First-principles data

Crystal; Space group; Case; Theory; Work function [eV]
ZrInAl2; I4/mmm; (101) surface; r²SCAN; 4.3
HfPt5Sn; P4/mmm; (001) surface; LDA; 5.0
HfW2N4; Pnnm; (110) surface; r²SCAN; 4.5
HfAu2 intermetallic; I4/mmm; (0 0 1) surface; r²SCAN; 5.3
indium bismuthide(0 0 1) surface; P4/nmm; -; rev-vdW-DF2; 4.5
BaCu2Si2 (barium copper silicide); I4/mmm; (1 1 2) surface; r²SCAN; 3.4
Fe5Ni3 intermetallic; P4/mmm; (1 0 2) surface; r²SCAN; 4.2
CuNiPtTe3; C2/m; (10-1) surface, no spin; r²SCAN+rVV10; 4.7